Calculated properties

Q: What does DFT (PBEsol) give for PdAg<sub>2</sub>Se in Cmcm, no. 63 (-2.25% biaxial strain in the (001) plane)?
A: The mean atomic volume is 17.4 Å^3/atom.

Q: What does DFT (r2SCAN) give for Rh<sub>4</sub>NiAl<sub>5</sub> in P4/mmm, no. 123?
A: The mean atomic volume is 12.9 Å^3/atom.